Simulation summary

| crystal | system | functional | remark | thermochemical onset at 0 K [eV] |
|---|---|---|---|---|
| gas-phase ion-pair formation e⁻ + RuCpCl(CO) → RuCpCl⁻ + CO⁺ + e⁻ | - | ωB97M-V//ωB97X-D3(BJ) | not checked against measurements; a ground state's spin is unsure | 14.69 |
| the gas-phase dissociative ionization e⁻ + IrCp(N2) → IrCp + N2⁺ + 2 e⁻ | - | ωB97M-V//ωB97X-D3(BJ) | not checked against measurements | 17.33 |
| gas-phase ion-pair formation e⁻ + tmeda → CH3NCH2CH2N(CH3)2⁺ (rearranged) + CH3⁻ + e⁻ | parent molecule: tetramethylethylenediamine | PBE0-D3(BJ)//ωB97X-D3(BJ) | not checked against measurements | 8.02 |
| dissociative ionization of gaseous Ru(CO)$_{3}$(PH$_{3}$) by electron impact to give Ru(CO)$_{3}$ + PH$_{3}$⁺ + 2 e⁻ | - | r2SCAN-D4//ωB97X-D3(BJ) | not checked against measurements | 11.28 |